First-principles data

AgRh2Sn2 (P4/mbm, #127) by r²SCAN => imaginary part of the dielectric constant due to interband transitions at 3 eV 11, imaginary part of the dielectric constant due to interband transitions at 5 eV 10
SrCa2I6 (C2/m) by r²SCAN+rVV10 => principal EFG component V_zz at the Sr site 1.23 ×10²¹ V/m², asymmetry parameter of the electric field gradient at Sr 0.93, Sr quadrupolar coupling constant C_Q (absolute value) 9.04 MHz, highest NQR transition frequency for Sr 1.40 MHz, principal EFG component V_zz at the Ca site 0.32 ×10²¹ V/m², asymmetry parameter of the electric field gradient at Ca 0.02
K3O6Ra2U (C2/m, #12) by r²SCAN+U => K 3p PDOS per atom integrated over occupied states 5.9, centroid of the occupied K 3p PDOS (E_VBM = 0) -14.07 eV, U 6d PDOS per atom integrated over occupied states 1.7, centroid of the occupied U 6d PDOS (E_VBM = 0) -3.36 eV, U 5f PDOS per atom integrated over occupied states 2.6, centroid of the occupied U 5f PDOS (E_VBM = 0) -1.40 eV
B7BrCo3O13 (F222, #22) by r²SCAN+U => distance between the nearest boron and oxygen atoms 1.43 Å, distance between the nearest cobalt and oxygen atoms 2.04 Å, distance between the nearest cobalt and bromine atoms 2.84 Å
SrSn2Te3 (Pmc21) by r²SCAN+rVV10 => centroid of the occupied Te 5p PDOS (E_VBM = 0) -2.46 eV
BaF5ISn2 (Pmma, #51) by r²SCAN => I 5p PDOS per atom integrated over occupied states 5.5, centroid of the occupied I 5p PDOS (E_VBM = 0) -1.20 eV, F 2p PDOS per atom integrated over occupied states 5.7, centroid of the occupied F 2p PDOS (E_VBM = 0) -4.72 eV
AcBi2KLi2 (P-3m1, #164) by r²SCAN+rVV10 shifted to the HSE06 gap => calculated offset of the absorption onset above the band gap 0.44 eV, lowest photon energy with direct absorption coefficient α_dir ≥ 10 μm⁻¹ 1.62 eV, direct absorption coefficient at 589 nm 49 per μm, ideal solar cell efficiency for a 0.5 μm thick absorber with direct absorption only 20.6 %
Rh4SbAs3 (Pm) by r²SCAN => Rh 4d PDOS per atom integrated over occupied states 8.3, occupied Rh 4d band center relative to the Fermi level -3.20 eV, Sb 5s PDOS per atom integrated over occupied states 1.6, occupied Sb 5s band center relative to the Fermi level -10.58 eV, Sb 5p PDOS per atom integrated over occupied states 3.1, occupied Sb 5p band center relative to the Fermi level -4.64 eV
AlMoPd6 (P4/mmm, #123) by r²SCAN => Fermi-level DOS projected onto Mo 4d orbitals (per eV per Mo atom) 1.47, Fermi-level DOS projected onto Pd 4d orbitals (per eV per Pd atom) 0.22, Fermi-level DOS projected onto Al 3p orbitals (per eV per Al atom) 0.30
GaPdSn (Pnma, #62) by r²SCAN => imaginary part of the dielectric constant due to interband transitions at 0.5 eV 65, imaginary part of the dielectric constant due to interband transitions at 0.75 eV 41, imaginary part of the dielectric constant due to interband transitions at 1 eV 33, imaginary part of the dielectric constant due to interband transitions at 1.25 eV 31, imaginary part of the dielectric constant due to interband transitions at 1.5 eV 33, imaginary part of the dielectric constant due to interband transitions at 2 eV 26
LiAgSb2Se4 (P2/m) by r²SCAN shifted to the HSE06 gap => calculated offset of the absorption onset above the band gap 0.77 eV, lowest photon energy with direct absorption coefficient α_dir ≥ 10 μm⁻¹ 1.55 eV, direct absorption coefficient at 589 nm 36 per μm, ideal solar cell efficiency for a 0.5 μm thick absorber with direct absorption only 4.4 %
C9H8O4S (P-1, #2) by r²SCAN+rVV10 shifted to the HSE06 gap => n(0) 1.81, electronic contribution to the dielectric constant 3.28, refractive index n (λ = 589 nm) 1.87, static electronic birefringence 0.377, birefringence at a wavelength of 589 nm 0.442, Abbe's number 16
Cl4HgRbTl (P21/m, #11) by r²SCAN+rVV10 => average electron effective mass 1.40 m_e
C10H10ClNO3 (P21) by r²SCAN with spin–orbit coupling => spin splitting ΔE_VB 0.00 meV, conduction band spin-splitting energy 1 meV
Fr2RbCeCl6 (Fm-3m) by r²SCAN+U => local magnetic moment on Ce 0.99 μ_B
Y8NSe3S4 (R-3m) by r²SCAN => absorption cross section per unit volume of a small sphere in water from 400 to 700 nm 41 μm²/μm³, absorption cross section per unit volume of a small sphere in water from 700 to 1350 nm 8.6 μm²/μm³